Simulation summary

Crystal  Symmetry  Case  Functional  Result
Y2Ir4Ga3Sn  P-4m2  119Sn Mössbauer spectrum  DFT-r2SCAN  Sn isomer shift relative to CaSnO3 or SnO2 1.51 mm/s; electric quadrupole splitting at the tin nucleus 0.37 mm/s; electric field gradient Vzz at Sn -4.44 ×10²¹ V/m²; Sn quadrupolar asymmetry parameter ηQ 0.00
Rb2LiFeMo3O12  Pnma  -  r2SCAN+U  energy offset ΔE to the next same-spin valence band 0.00 eV